Calculations on rubidium hexafluoroniobate(V) (Fm3̄m, no. 225) with HSE06 yield an average volume per atom of 26.6 A^3/atom.
Calculations on Mn₄CuSn₂Sb₂ (P6̄m2, no. 187) with r2SCAN yield an average volume per atom of 19.8 A^3/atom.